DFT results

Formula	System	Method	Ge-F distance at the transition state (a bond that the reaction forms) [Å]	Ge-H distance at the transition state (a bond that the reaction forms) [Å]	F-H distance at the transition state (a bond that the reaction breaks) [Å]	Ge-Ge distance at the transition state (a bond that the reaction breaks) [Å]
(2×1) Ge(100) with one hydrogen atom chemisorbed on each atom of the surface dimers	etch step (*Ge)2(*GeH)GeF + HF(g) → (*Ge)2GeF2 + *GeH2 (HF breaking the Ge-Ge dimer bond), computational cell spanning 1.28 nm² in the surface plane	r2SCAN+rVV10	2.23	2.16	0.99	3.18